{"compound": "CH3CH2OH* on PhEt-covered Mo(110) (1.7 PhEt nm⁻²)", "system": "1.75 nm² cell, PhEt: ethylbenzene", "method": "r²SCAN+rVV10//rev-vdW-DF2", "remark": "the same calculation in rev-vdW-DF2 missed its lab check on clean surfaces; the search may have missed a lower arrangement of the layer", "surface binding energy of the adsorbate, Eb (negative if bound) [eV]": -0.81}
{"compound": "β-Si3N4(0001) with NH2 and NH coverages of 6.0 and 6.0 nm⁻²", "system": "band of the N-H stretch of weakly hydrogen-bonded NH bonded to two Si (the higher in wavenumber of 2 such; one mode per cell) at the reacting site before the step N-HfCl3* + NH3 → N-HfCl2(NH2)* + HCl (earlier: HfCl4 binds at N-H and loses Cl as HCl), in-plane cell area of 1.5 nm²", "method": "rev-vdW-DF2", "remark": "not checked against measurements", "IR intensity per cell from the dynamic dipole normal to the surface [km/mol]": 13}
{"compound": "amorphous In-Zn oxide (In:Zn = 1:2)", "system": "O atom (neighbours Zn at 1.83 Å (which has 3 O), Zn at 2.07 Å (4 O), Zn at 2.08 Å (4 O), Zn at 2.09 Å (4 O); 2.38 Å from the defect) at an O vacancy (charge +2; the missing O was bonded to 1 In and 3 Zn; nearest metals Zn at 2.1 Å, Zn at 2.3 Å, In at 2.6 Å, Zn at 2.9 Å and Zn at 2.9 Å), 1 eV broadening, energy scale calibrated to ZnO's measured peak", "method": "r²SCAN with half a core hole", "remark": "such values missed their lab check; a learned potential made the glass", "O K-edge XANES onset energy at σ = 0.25 Mb [eV]": 531.32, "absorption-weighted mean photon energy ⟨E⟩ at the O K edge from 528 to 548 eV [eV]": 538.52, "O K-edge NEXAFS peak position (1st of 3) [eV]": 534.5, "energy of the 2nd of 3 peaks in the O K-edge XANES [eV]": 537.6, "O K-edge photoabsorption peak location (no. 3 of 3) [eV]": 543.3}
{"compound": "bimolecular gas-phase exchange TiH2F2 + SiH4 → TiH3F + SiH3F", "method": "ωB97X-D3(BJ)", "length of the first reactant's titanium–fluorine bond undergoing reaction [Å]": 1.74, "Mayer bond order of the reacting Ti-F bond in the first reactant": 0.98, "Ti partial charge in the first reactant (Hirshfeld scheme) [e]": 0.68, "R_Si–H (reacting bond in reactant 2) [Å]": 1.48, "Mayer bond order of the second reactant's reacting silicon–hydrogen bond": 0.96, "Si Hirshfeld charge (reactant 2) [e]": 0.29}
{"compound": "cubic BN", "space_group": "#216", "system": "Mg–vacancy defect pair (Mg_B–v_N), in the q = -2 charge state", "method": "r²SCAN", "remark": "such values missed their lab check, which had only other elements; the ground state's spin is unsure", "initial-state B 1s core-level binding energy shift relative to the pristine crystal for an atom 1.5 Å from the defect center [eV]": -1.92, "B 1s binding-energy shift from the defect-free crystal in the initial-state approximation (average of 2 atoms 1.9 Å from the defect center) [eV]": -2.02, "average initial-state B 1s core-level shift (CLS, binding-energy scale) from pristine bulk for 2 atoms in the shell 2.7 Å from the defect center, lower in value of the shell's 2 environments [eV]": -1.79, "initial-state B 1s core-level binding energy shift relative to the pristine crystal, averaged over 2 atoms at 2.7 Å from the defect center (higher value of 2 inequivalent site types at that distance) [eV]": -1.25}
{"compound": "the reaction CH3CH2OH* → CH2CH2OH* + H* on Ir(111) precovered with 7.8 CO per nm²", "system": "1.03 nm² cell", "method": "harmonic transition-state theory on RPBE//rev-vdW-DF2", "remark": "the barrier may be too high, as the path starts above the reactants' lowest state; the layer rearranges into a higher form than its reference, and a lower one may exist", "log10 of the reactive sticking probability at 300 °C, assuming no blocking by the layer": -25.7}
{"compound": "H-terminated 4H-SiC(000-1) (one H per top C atom) after adsorption of 4.1 HF per nm²", "system": "surface area of 0.98 nm² per cell", "method": "r²SCAN+rVV10", "remark": "a rebuilt layer, which a real surface needn't reach; from a provisional projection; on the hexagonally stacked one of this polytype's two terraces", "mean ICOHP per H-C bond, added H with 1 C neighbors [eV]": -9.14, "average H–C ICOBI of added H atoms coordinated to 1 C": 0.90}
{"compound": "TiB2", "space_group": "P6/mmm", "system": "dissolved Mn, rich limits set by the pure elements or spontaneous vacancies, ignoring other compounds", "method": "r²SCAN", "remark": "this method missed its lab check; may not be converged with the cell's size; this route is in doubt", "equilibrium activation energy for diffusion by the Ti vacancy mechanism, relative to its most stable site (Ti-rich limit) [eV]": 10.67, "equilibrium activation energy Q for diffusion via Ti vacancies in the B-rich limit, measured from its lowest-energy site [eV]": 7.31}
{"compound": "atomic nitrogen adsorbed as a layer on Al-terminated Ni2Al3(10-11)", "system": "in-plane cell area 1.21 nm²", "method": "rev-vdW-DF2", "Φ at 0.8 adsorbates per nm² [eV]": 3.85, "average Bader charge per adsorbate at a coverage of 0.8 nm⁻² [e]": -2.45, "Φ at 2.5 adsorbates per nm² [eV]": 3.88, "average Bader charge per adsorbate at a coverage of 2.5 nm⁻² [e]": -2.44, "Φ at 4.1 adsorbates per nm² [eV]": 4.02, "average Bader charge per adsorbate at a coverage of 4.1 nm⁻² [e]": -2.42}
{"compound": "Br-substituted GaN(0001) (8.6 OH replaced per nm², top Ga initially 75% OH-capped and 25% H2O-capped)", "system": "reaction OH(surface) + 1/2 Br2(g) → Br(surface) + 1/2 O2(g) + 1/2 H2(g), surface area of 1.05 nm² per cell", "method": "rev-vdW-DF2//r²SCAN+rVV10", "remark": "not checked against measurements; a rebuilt layer, which a real surface needn't reach; the polar slab has an unscreened field; the starting surface has a lower form", "avg. reaction energy, zero to current coverage [eV]": 1.66}
{"compound": "H3O⁺-assisted cleavage of the Ga–N bond by HF in water for the Ga(NH2)2(NH3)-NHGa(NH2)2(NH3) cluster model of GaN", "system": "microsolvated by 3 additional H2O, c(preassociated etchant) = 1 mol/L, entering ligand first adds to the metal center", "method": "ωB97M-V/SMD//B3LYP-D4", "remark": "this method missed its lab check; includes the metal's uptake of water; the metal may hold too few waters; forms with a further bridge, which can be much lower, were left out", "electronic energy of the entrance-channel complex relative to the separated-reactant asymptote [kJ mol⁻¹]": -424.7, "electronic energy of the first transition state (Ga-F bond formation) relative to the separated reactants [kJ mol⁻¹]": -397.5, "Eel(intermediate) − Eel(separated reactants) with the bond intact and a new non-H2O ligand on the metal [kJ mol⁻¹]": -442.1, "electronic energy of the second transition state (Ga–N bond breaking) with respect to the isolated reactants [kJ mol⁻¹]": -368.0, "electronic energy of the post-reaction complex with respect to the separated reactants [kJ mol⁻¹]": -450.7}
{"compound": "SiCl4* → SiCl3* + Cl* on the Si-terminated CoSi2(111) surface with 3.4 acac/nm² preadsorbed", "system": "1.49 nm² cell, acac: acetylacetonate", "method": "harmonic transition-state theory on optB88-vdW//rev-vdW-DF2", "remark": "the same calculation in rev-vdW-DF2 missed its lab check on clean surfaces' barriers; the surface itself rearranges; the layer rearranges into a lower form than its reference; the layer has a lower arrangement that the search missed; the barrier may be too high, as the path starts above the reactants' lowest state; counts from the reactant's rearranged layer; the top may be too high, as its layer is in a higher form than the reactant's; the barrier may be too low, as DFT didn't follow the whole path; may be too fast, as any rise to the separated fragments isn't counted", "log10 of the rate constant of the forward reaction in s⁻¹ at 200 °C": 7.0, "log10 of the rate constant of the forward reaction in s⁻¹ at 300 °C": 8.1, "log10 of the rate constant of the forward reaction in s⁻¹ at 400 °C": 8.9}
{"compound": "*Mo(PF3)3 → *Mo(PF3)2 + *PF3 on β-Mo2N(001) (Mo/N-terminated)", "method": "r²SCAN+rVV10//rev-vdW-DF2", "remark": "the same calculation in rev-vdW-DF2 missed its lab check; an earlier saddle may be higher; further bonds break past the saddle", "activation energy (Ea) relative to the adsorbed reactant state [eV]": 0.33}
{"compound": "amorphous Ga-Zn mixed oxide with a molar Ga-to-Zn ratio of 5:1", "system": "Ga atom (neighbours O at 1.92, 1.93, 2.01 and 2.09 Å; H at 1.55 Å; nearest metal Ga at 2.87 Å; 1.55 Å from the defect) at interstitial H (charge -1; as H on metal; nearest metals Ga at 1.6 Å, Ga at 2.3 Å, Ga at 2.6 Å, Ga at 3.0 Å and Ga at 3.2 Å)", "method": "r²SCAN ΔSCF", "remark": "not checked against measurements; a learned potential made the glass; usually not the lowest form at this charge; without the cell's charged background, about 0.2 eV higher per unit of positive charge", "EB(Ga 2p) − ⟨EB(Ga 2p, defect-free film)⟩ [eV]": -0.42}
{"compound": "trigonal Ta2C", "space_group": "#164", "system": "N bound to the Ta vacancy", "method": "r²SCAN", "remark": "not checked against measurements", "common logarithm of the vacancy content per matrix atom that puts half of the N in N–vacancy complexes at 100 °C": -18.0, "common logarithm of the vacancy content per matrix atom that puts half of the N in N–vacancy complexes at 400 °C": -10.4, "common logarithm of the vacancy content per matrix atom that puts half of the N in N–vacancy complexes at 800 °C": -6.9}
{"compound": "ordered Hf0.5Zr0.5O2", "space_group": "#7", "system": "C–La defect pair (C_O–La_Zr), polar orthorhombic phase, Hf and Zr in alternate (001) planes, charge 0, spin 1/2, on the O site with 1 Hf and 2 Zr at a mean 2.11 Å, about C1 symmetry, nucleus: O with 2 Hf at 2.05 to 2.15 Å and 1 Zr at 2.14 Å, 2.86 Å from the atom with the most spin", "method": "HSE06", "site-projected net spin of p character (PAW sphere) [electrons]": 0.014}
{"compound": "zero-bias MIM junction of FE ZrO2(001) (Pca2_1) with Hf(0001) on both sides", "system": "thickness 8 cation layers, hcp-Hf strained to the film's in-plane lattice, single domain, abrupt interfaces, cubic fluorite as the polarization reference", "method": "HSE06 band edges on the r²SCAN+rVV10 line-up", "remark": "this method missed its lab check", "φBn at the interface where P points from the electrode into the film [eV]": 1.09, "electron injection barrier at the electrode to which the polarization points [eV]": 0.94, "hole Schottky barrier height with polarization pointing away from the interface [eV]": 4.44, "hole Schottky barrier height with polarization pointing toward the interface [eV]": 4.59}
{"compound": "ZrF4 bulk phase", "space_group": "C2/c", "system": "etch reaction ZrF4(s) + 2 Hacnac(g) → ZrF2(acnac)2(g) + 2 HF(g) (acnac = 4-iminopent-2-en-2-olate)", "method": "HSE06-D3(BJ)//r²SCAN+rVV10", "remark": "only r2SCAN+rVV10 has a lab check's verdict", "overall energy of reaction per atom etched [eV]": 2.19}
{"compound": "interfacial In in the Rh(111)/Si3N4(0001) coincidence interface (beta polymorph of Si3N4)", "system": "1 solute per 1.56 nm², 25:3 surface unit cell match, twist angle 30°, Si3N4 strain 2% and 2%", "method": "r²SCAN", "remark": "this method missed its lab check; an idealized interface, with no sites tried inside the Si3N4; the host has moments that may be an artifact; may not be fully relaxed; the fracture surfaces are metastable", "Rice-Wang embrittlement energy per solute atom, signed negative for embrittlers and positive for cohesion enhancers, solute ending up on the Rh fracture surface [eV]": -0.60, "solute-induced change in work of separation, with the solute on the Rh side after fracture [J m⁻²]": -0.06}
{"compound": "hydrogen-terminated silicon (110) surface with one H on each topmost atom", "system": "recoil ejection of H from the surface, θ = 25° from the outward normal, φ random over open azimuths, highest atom H bound to the surface by 1 H-Si bond, 1.25 nm² cell, T = 0 K", "method": "r²SCAN", "remark": "this method missed its lab check on differences between elements' cohesive energies", "vertical dissociation energy for removing a neutral hydrogen atom at fixed geometry [eV]": 3.49}
{"compound": "SiCl2* dissociation to SiCl* and Cl* on the Co/Si-terminated CoSi(100) surface at a preadsorbed O coverage of 10.2 nm⁻²", "system": "in-plane cell area 1.17 nm²", "method": "harmonic transition-state theory on r²SCAN+rVV10//rev-vdW-DF2", "remark": "the same calculation in rev-vdW-DF2 missed its lab check on clean surfaces' barriers; the saddle has no imaginary mode on a rigid slab; the surface itself rearranges; the energy of spin polarization is rev-vdW-DF2's; counts from the reactant's rearranged layer; may include a further rebuilding of the surface; any barrier to entering the layer is left out; the slab's lower magnetic state isn't used", "log10 of the reactive sticking probability at 300 °C, assuming no blocking by the layer": 0.0}
{"compound": "gas-phase dissociation VCpF⁺ → VCp⁺ + F", "method": "ωB97M-V//ωB97X-D3(BJ)", "remark": "not checked against measurements", "D(0 K) [eV]": 4.97}
{"compound": "oxygen vacancy near the interface between HfO2 and Ga-terminated GaAs(001)", "system": "2.3 Å into the amorphous HfO2 from interface 2, the lower cation-terminated (001) face of GaAs against HfO2, at a site bonded to 3 Hf, Fermi level at the VBM of GaAs, against O2 molecules", "method": "r²SCAN", "remark": "one site in one model; the defect moves or rebonds away from this site; a charge may be bound only by the small cell; not checked against measurements", "defect formation energy in charge state +1 [eV]": 5.92}
{"compound": "amorphous In-Ga-Zn-O (In:Ga:Zn = 3:2:1)", "system": "O atom (bonded to 1 In, 2 Ga and 1 Zn; 3.80 Å from the defect) at interstitial H (charge +1; as a hydroxyl; nearest metals Ga at 2.2 Å, Ga at 2.4 Å, Zn at 2.5 Å, In at 3.0 Å and In at 3.0 Å)", "method": "r²SCAN", "remark": "such values missed their lab check; a learned potential made the glass", "¹⁷O quadrupole coupling constant (C_Q) [MHz]": 1.11, "quadrupolar asymmetry parameter ηQ": 0.40}
{"compound": "amorphous In-Ga-Zn-O (In:Ga:Zn = 2:1:1)", "system": "O atom (bonded to 3 In; 3.19 Å from the defect) at interstitial H (charge +1; as a hydroxyl; nearest metals In at 2.5 Å, In at 2.5 Å, Ga at 2.5 Å, Ga at 2.5 Å and In at 2.9 Å)", "method": "r²SCAN", "remark": "such values missed their lab check; a learned potential made the glass", "¹⁷O quadrupole coupling constant (C_Q) [MHz]": 5.61, "quadrupolar asymmetry parameter ηQ": 0.28}
{"compound": "RhAl", "space_group": "Pm-3m", "system": "Au migration by the vacancy mechanism, on Rh's site, paired with a vacancy of Rh", "method": "r²SCAN", "remark": "not checked against measurements; an upper bound; activation energies built on it missed their lab check", "migration barrier in all three dimensions [eV]": 3.66, "highest transition-state energy among the impurity hops, referenced to the ground-state impurity–vacancy complex [eV]": 2.54}
{"compound": "Pt(CH2)(CH3)(cod) adsorbed on Pt(111)", "system": "cod: 1,5-cyclooctadiene", "method": "rev-vdW-DF2", "remark": "an adsorbate's ring lies on the surface, and has nearly left its metal", "q_Bader(ads) [e]": 0.29, "adsorption-induced work function shift Δφ for a surface area of 1.69 nm² per adsorbate [eV]": -1.19, "highest unscaled harmonic adsorbate frequency ω_max [cm-1]": 3058}
{"compound": "parallel bilayer of GaSe-type InS on SnSe2 sliding from AbC AbbA to AbC BccB stacking", "system": "stacking listed bottom to top, anions in uppercase, layers strained to a common in-plane lattice constant", "method": "LDA", "remark": "not checked against measurements", "lattice parameter a [Å]": 3.788, "change in the electrostatic potential step (top vacuum minus bottom vacuum) [mV]": -0.5, "switchable out-of-plane polarization P_2D (half the absolute change in dipole per area) [pC/m]": 0.002, "sliding barrier height leaving AbC AbbA stacking [meV per unit cell]": 23.36, "area-normalised sliding barrier out of AbC AbbA stacking [meV/Å²]": 1.881, "sliding energy barrier per cell from AbC BccB stacking [meV per unit cell]": 17.58}
{"compound": "gas-phase reaction WCl5 + cyclo[OSiH2OSiH2OSiH2OSiH2] → W(OSiH2OSiH2OSiH2OSiH2Cl)Cl4", "system": "second reactant: a molecular model of a siloxane ring of four Si; surface modeled: silica", "method": "ωB97M-V//ωB97X-D3(BJ) (ωB97X-V for some structures)", "remark": "not checked against measurements; strong spin-orbit coupling is left out", "enthalpy of activation at 298 K (doublet pathway, from separated reactants) [kJ mol⁻¹]": 18.9}
{"compound": "HfO2:Lu (Pca2₁, 6.25% cation-site substitution, 1.56% of O sites vacant for charge balance)", "system": "(111) layer under equibiaxial strain of +2%, one Hf30Lu2O63 special quasi-random cell, domain-wall-free polarization reversal through the tetragonal phase", "method": "r²SCAN+rVV10", "transition-state volume per cation [Å^3]": 33.82, "calculated Eg (at the transition state) [eV]": 4.20}
{"compound": "a free-standing (110) film of 6 cation layers cut from rutile (P42/mnm) TiO2", "system": "2×1 cell, bare, doped with 2 La for Ti and 1 O vacancy per 38 Å² cell, dopants in the outermost cation layer", "method": "r²SCAN+rVV10", "remark": "not checked against measurements", "average change in bond vectors upon doping, cation layer 1 counted from the surface near the dopants [Å]": 1.31, "average change in bond vectors upon doping, cation layer 2 counted from the surface near the dopants [Å]": 0.27, "average change in bond vectors upon doping, cation layer 3 counted from the surface near the dopants [Å]": 0.07, "average change in bond vectors upon doping, cation layer 4 counted from the surface near the dopants [Å]": 0.03, "average change in bond vectors upon doping, cation layer 5 counted from the surface near the dopants [Å]": 0.02, "average change in bond vectors upon doping, cation layer 6 counted from the surface near the dopants [Å]": 0.01}
{"compound": "surface reaction AlH(CH3)2(ads) → Al(CH3)2(ads) + H(ads) on Al/Ir-terminated IrAl(110) initially covered with CH3 at 7.8 per nm²", "system": "in-plane cell area 1.02 nm²", "method": "optB88-vdW//rev-vdW-DF2", "remark": "the same calculation in rev-vdW-DF2 missed its lab check on clean surfaces' barriers; an adsorbed state may be short-lived; the surface itself rearranges; the layer rearranges into a higher form than its reference, and a lower one may exist", "activation energy (Ea) relative to the adsorbed reactant state [eV]": 1.07, "ETS − E(separately adsorbed products) [eV]": 1.34}